{"formula": "TiSiO4", "sg": "Pmmm", "case": "-2% biaxial strain in the (001) plane", "xc": "PBEsol", "strain energy per atom [meV atom⁻¹]": 17.21, "mean biaxial stress (tension positive) [GPa]": -15.16}
{"formula": "IrNi5", "sg": "#189", "case": "biaxial ε∥ = -0.75%, (0001) plane", "xc": "MACE-MPA-0 (machine-learned potential)", "strain energy per atom [meV atom⁻¹]": 1.951, "mean biaxial stress (tension positive) [GPa]": -3.659}
{"formula": "Cu4Al2InBS8", "sg": "#5", "case": "biaxial ε∥ = -1%, (001) plane", "xc": "PET-OMAD-S (machine-learned potential)", "strain energy per atom [meV atom⁻¹]": 1.667, "mean biaxial stress (tension positive) [GPa]": -1.508}
{"formula": "MoWPt4", "sg": "#12", "case": "biaxial ε∥ = +1.6%, (100) plane", "xc": "PET-MAD-S 1.6 (machine-learned potential)", "strain energy per atom [meV atom⁻¹]": 11.45, "mean biaxial stress (tension positive) [GPa]": 7.257}
{"formula": "HfZr3Ni2Ge2Si2", "sg": "Cm", "case": "-1.5% biaxial strain in the (010) plane", "xc": "r²SCAN", "strain energy per atom [meV atom⁻¹]": 5.991, "mean biaxial stress (tension positive) [GPa]": -4.116}
{"formula": "Ba2Nb5O9", "sg": "#123", "case": "biaxial ε∥ = +2%, (001) plane", "xc": "PET-OMat-S (machine-learned potential)", "strain energy per atom [meV atom⁻¹]": 11.86, "mean biaxial stress (tension positive) [GPa]": 6.597}
{"formula": "Sc6In2CN", "sg": "P4/mmm", "case": "+0.75% shear strain between [110] and [001]", "xc": "MACE-MPA-0 (machine-learned potential)", "strain energy per atom [meV atom⁻¹]": 0.299, "shear stress [GPa]": 0.694}
{"formula": "4H-Ag", "sg": "P63/mmc", "case": "+1% uniaxial strain along [11-20]", "xc": "GFN1-xTB (tight binding)", "strain energy per atom [meV atom⁻¹]": 0.558, "uniaxial stress (tension positive) [GPa]": 0.789}